DFT results

r2SCAN+U run on tetragonal CoCuYRaO5 (P4/nmm) finished: absolute value of the nuclear quadrupole coupling constant of copper = 42.8 MHz, highest zero-field quadrupole resonance frequency of the Cu nuclei = 21.4 MHz, EFG tensor eigenvalue V_zz for Co = 19.0 ×10²¹ V/m², EFG asymmetry (Co) = 0.00, absolute value of the nuclear quadrupole coupling constant of cobalt = 193 MHz, highest zero-field quadrupole resonance frequency of the Co nuclei = 41.4 MHz
r2SCAN+U run on CaNiAs2O7 (P21/c) finished: absolute value of the nuclear quadrupole coupling constant of nickel = 31.0 MHz, highest zero-field quadrupole resonance frequency of the Ni nuclei = 15.5 MHz
r2SCAN run on hexagonal GaPtHf (P-62c) finished: absolute value of the nuclear quadrupole coupling constant of gallium = 14.7 MHz, highest zero-field quadrupole resonance frequency of the Ga nuclei = 8.06 MHz
r2SCAN run on orthorhombic Co2MgP (Pnma) finished: absolute value of the nuclear quadrupole coupling constant of cobalt = 61.8 MHz, highest zero-field quadrupole resonance frequency of the Co nuclei = 13.0 MHz, EFG tensor eigenvalue V_zz for P = -1.61 ×10²¹ V/m², EFG asymmetry (P) = 0.94